| formula | method | minimum bond length from adsorbed-species hafnium to surface silicon [Å] | shortest adsorbate-surface Hf-Hf bond length [Å] | minimum bond length from adsorbed-species carbon to surface hafnium [Å] | intramolecular Hf–C bond length of the adsorbed species [Å] | maximum C–H bond distance in the adsorbate [Å] |
|---|---|---|---|---|---|---|
| adsorbed Hf(CH3)2 on the silicon-terminated (210) surface of HfSi (indexed with b < c < a) | rev-vdW-DF2 | 2.50 | 3.00 | 2.54 | 2.29 | 1.12 |